Simulation summary

the reaction SiBrI3* → SiBrI2* + I* on Si-terminated NbSi2(10-12) by harmonic transition-state theory on RPBE//rev-vdW-DF2 (remark: it probably has a faster way to split) → log10 of the reverse reaction rate per site in s⁻¹ at unit coverages and 300 °C 0.4, log10 γ at 300 °C, γ = reaction probability per gas-surface collision -8.2
reaction SiCl* → Cl* + Si* on Si/Ti-terminated Ti5Si3(0001) by harmonic transition-state theory on RPBE//rev-vdW-DF2 (remark: its magnetic state may differ from rev-vdW-DF2's; the program warned about an electronic state; the barrier may be too low, as DFT didn't follow the whole path) → log10 of the reverse reaction rate per site in s⁻¹ at unit coverages and 300 °C 1.6